Compound & Symmetry & System & Theory & Remark & Result & lab value \\
\hline
rock-salt CaSe & Fm-3m & at 4 GPa & PBE0@PBE & - & calculated band gap 3.6 eV & CaSe (NaCl type, Fm-3m) at ambient pressure: band gap = 3.85 eV (single crystal, 2 K, indirect, X conduction band to Γ valence band) \\
Hg2 Se1 Te1 & R3m & - & PET-OMAD-S (machine-learned potential) & without LO-TO splitting & maximum zone-center phonon frequency (no LO-TO splitting) 159 cm-1 & - \\